DFT results

* BaAg2Sn2 in I4/mmm, +1.5% equibiaxial strain in (100), other strain components zero: r2SCAN meta-GGA frequency of the lowest Γ-point optical mode (negative values denote imaginary frequencies) 12.09 cm^-1
* CaCoOS in Cmc2_1: DFT (PBEsol) average volume per atom 15.6 Å³ per atom